ZrGeO₄ (zirconium germanate) [No. 119] was studied in rigid-ion Morse (force field) (remark: doubtful: it relaxed to a cell whose proportions differ from the given one's by over 8%), where its bulk modulus equals 217 GPa. As measured, ZrGeO4 (I41/a) has a bulk modulus of 238 GPa.
LuGaO3 [P63/mmc] (-3.6% uniaxial strain along [1-100], other dimensions held) was studied in PBE0@PBE, where its computed smallest direct gap equals 5.851 eV.
Within GGA-PBE, HfTaTi₆Si₈ [No. 25] is found to have a density of states within about 0.4 eV of the Fermi level of 0.602 states/eV per atom.
Within GGA-PBEsol, BaCaCr₂O₆ [No. 123] (remark: not the ground state) is found to have a lattice constant a of 3.828 Å, a lattice constant c of 7.544 Å, a density of 5.669 g/cm³, a mean distance to the nearest neighbour of 2.041 Å, a shortest distance from Ca to its first shell of neighbours of 2.613 Å and a longest distance from Ca to its first shell of neighbours of 2.707 Å.
In2GeHfO7 [Cm] (+1.5% biaxial strain in the (001) plane) was studied in GGA-PBE, where its volume equals 15 Å³ per atom.
Sr₂HfTiO₆ [No. 38] (-3% biaxial strain in (001), no Poisson relaxation) was studied in GGA-PBE, where its mean distance to the nearest neighbour equals 2.064 Å, its shortest distance from Hf to its first shell of neighbours equals 1.997 Å and its longest distance from Hf to its first shell of neighbours equals 2.039 Å.
Within AM05, AlB₆N₄As₃ [No. 8] is found to have a density of states within about 0.4 eV of the Fermi level of 0.128 states/eV per atom.
SnGeSeS₃ [No. 1] ([001] axis strained uniaxially by -1%) was studied in SevenNet-0 (machine-learned potential), where its volume equals 29 Å³ per atom.
HgZn₂S₃ [No. 156] (+0.5% biaxial strain parallel to (0001)) was studied in r²SCAN, where its strain normal to the (0001) plane equals -0.336 %.
CdSnO3 [R32] (on the lattice of ZnSnO3) was studied in vdW-DF-cx, where its hole mass (harmonic mean over directions) equals 1.307 m_e.
Within GLLB-SC, HfSn3O8 [Cmmm] is found to have a computed band gap of 4.2 eV.
Si5GeN8 [Pm] was studied in GGA-PBEsol (remark: doubtful: it includes the strain energy of another functional's geometry), where its formation energy equals -1.1 eV per atom.
ZnO (zinc oxide) (+5.4% shear, axes [0001] and [112̄0]) was studied in GGA-PBE (remark: doubtful), where its static dielectric constant equals 11. When unstrained ZnO (P63mc) is measured, the static permittivity is 8.84.
In₂AlN₂Sb [No. 44] was studied in GGA-PBEsol, where its lowest optical phonon at the zone centre (negative if imaginary) equals 65.96 cm⁻¹.
Sr₂RuNbO₆ [No. 87] (+0.75% biaxial strain parallel to (001)) was studied in GGA-PBE, where its strain normal to the (001) plane equals -0.497 %.
Sc₄In₂GaAlN₈ [No. 8] ([010] axis strained uniaxially by +1.5%) was studied in GGA-PBEsol, where its hole mass (harmonic mean over directions) equals 0.559 m_e, its energy relative to the unstrained cell equals 2.439 meV/atom and its uniaxial stress, positive in tension equals 4.896 GPa.